First-principles data

Crystal, Case, Functional, Remark, Result
amorphous 1:2:1 indium-gallium-zinc oxide, "O atom (bonded to 2 Ga and 1 Zn; 3.25 Å from the defect) at an O vacancy holding one H (charge +1; as H on metal; the missing O was bonded to 2 Ga and 1 Zn; nearest metals Ga at 1.6 Å, Zn at 2.6 Å, Ga at 2.7 Å, Ga at 2.9 Å and Ga at 3.1 Å)", r2SCAN meta-GGA, such values missed their lab check; a learned potential made the glass, C_Q(¹⁷O) 5.52 MHz; electric field gradient asymmetry parameter 0.64
[Ru(C10H12N2O8)(OH)]²⁻(aq), "octahedral, doublet, ligand bound by 2 amine N and 3 carboxyl O; ligand, in any protonation state: ethylenediaminetetraacetate", B3LYP-D4/C-PCM with no outer waters, -, highest harmonic frequency 3764 cm^-1